First-principles data

## osmium digermanide in C2/m, No. 12
r2SCAN results
net magnetic moment: 0.0 μB/atom